Simulation summary

Formula  Symmetry  System  Method  Remark  Result
cubic BaCaRuGaO6  F-43m  -  rVV10  not the ground state  largest atomic spin magnetic moment 1.900 μB
orthorhombic La2Ni2Au  Cmmm  -  HSE06  -  theoretical band gap E_g 0.00 eV
hexagonal N  P63/mmc  pressurized to 1.5 GPa  r2SCAN+D3(BJ)  doubtful: two programs disagree under rev-vdW-DF2  hole effective mass m_h* harmonically averaged over directions 2.572 m₀
trigonal ScPbIO6  P312  -  PBEsol  -  cell volume per atom 14.7 Å³/atom
monoclinic Mn2GeCl6  C2/m  all spins aligned parallel  r2SCAN+rVV10  -  net magnetization 1.11 μB/atom
ScAuHg  P4/mmm  -  LAK  -  E_f -0.33 eV atom⁻¹
orthorhombic Sn2Pb6Se6TeS  Imm2  -  HSE06  -  theoretical minimum direct energy gap 0.281 eV
orthorhombic Ce4Pt3Au  Pmm2  at the lattice parameters of La4Pt3Au  PBEsol  -  DOS within ~0.2 eV of E_F 4.065 states/eV per atom; DOS spin polarization near E_F 69.30 %; largest atomic spin magnetic moment 0.677 μB
trigonal InAlW2O8  P-3m1  -  AM05  doubtful  hole effective mass m_h* harmonically averaged over directions 2.801 m₀
orthorhombic BaCaHgP2  Cmc21  -  AM05  -  hole effective mass m_h* harmonically averaged over directions 0.236 m₀
orthorhombic CoCu4Al7  Cmm2  -  SG4  -  theoretical band gap E_g 0.00 eV
hexagonal ScInS2  P63/mmc  biaxially strained by -1% in the (10-10) plane  DD-r2SCANH+SOC  -  theoretical band gap E_g 1.01 eV